Calculated properties

Calculations on Fe on Y's site in cubic Y2O3 (Ia-3) (on the Y site with 6 O neighbours at a mean 2.28 Å, net spin 4 μB at charge +1 and 5 μB at charge 0) with DFT-r2SCAN (remark: from an extrapolated curve; such barriers missed their lab check, and real ones can be far lower) yield a Marcus capture barrier (electron capture at charge +1) of 1.53 eV. With DD-r2SCAN, we obtain for the Al-Ge pair (Al_Si–Ge_Si) in alpha-quartz SiO2 (μ_tot(q = +1) = 2 μB, μ_tot(q = 0) = 1 μB, q = +1 in a metastable atomic configuration) (remark: the pair isn't bound at some charges; such barriers missed their lab check, and real ones can be far lower) a Marcus capture barrier (hole capture at charge 0) of 0.00 eV. With DFT-r2SCAN, we obtain for the Ga-Ga pair (Ga_Si–Ga_Si) in Si (total spin moment of 0 μB in the 0 charge state and 1 μB in the -1 charge state) (remark: such barriers missed their lab check, and real ones can be far lower) a Marcus capture barrier (electron capture at charge 0) of 0.15 eV and a Marcus capture barrier (hole capture at charge -1) of 0.01 eV. Calculations on the O self-interstitial (O_i) in hexagonal La2O3 (μ_tot(q = 0) = 0 μB, μ_tot(q = -1) = 1 μB, q = 0 in a metastable atomic configuration) with DFT-HSE06 (remark: a lower electronic state was found; one charge is never the lowest (negative U); one vibration describes it poorly; the host also self-traps holes; from an extrapolated curve; such barriers missed their lab check, and real ones can be far lower) yield a Marcus capture barrier (hole capture at charge -1) of 0.12 eV. With DD-r2SCAN, we obtain for Al-site Ni (Ni_Al) in alpha-Al2O3 (total spin moment of 1 μB in the 0 charge state and 2 μB in the -1 charge state) (remark: a lower electronic state was found; such barriers missed their lab check, and real ones can be far lower) a Marcus capture barrier (hole capture at charge -1) of 0.26 eV. With DFT-HSE06, we obtain for Hf on In's site next to a vacancy of Ga in InGaZnO4 (P2/m) (with its cations ordered, on the In site with 6 O neighbours at a mean 2.19 Å, net spin 0 μB at charge +2 and 1 μB at charge +1, in a metastable form at charge +2 and +1) (remark: the same atoms are lower as another defect; the spin is unsure; may be a broken-symmetry spin state; the carrier changes its orbital on the way; such barriers missed their lab check, and real ones can be far lower) a Marcus capture barrier (hole capture at charge +1) of 0.03 eV. Calculations on O-site N (N_O) in rhombohedral AlLaO3 (R-3c) (total spin moment of 2 μB in the +1 charge state and 1 μB in the 0 charge state) with DFT-HSE06 (remark: one charge is never the lowest (negative U); the spin is unsure; the carrier changes its orbital on the way; such barriers missed their lab check, and real ones can be far lower) yield a Marcus capture barrier (electron capture at charge +1) of 2.48 eV, a classical capture barrier from the configuration-coordinate curves (hole capture at charge 0) of 0.03 eV and a Marcus capture barrier (hole capture at charge 0) of 0.01 eV. Calculations on S on O's site next to a vacancy of O in beta-Ga2O3 (C2/m) (on the O site with 3 Ga neighbours at a mean 1.91 Å and the O site with 4 Ga neighbours at a mean 2.01 Å, net spin 1 μB at charge +3 and 0 μB at charge +2) with HISS (remark: one charge is never the lowest (negative U); the same atoms are lower as another defect; the pair isn't bound at some charges; such barriers missed their lab check, and real ones can be far lower) yield a Marcus capture barrier (electron capture at charge +3) of 1.85 eV.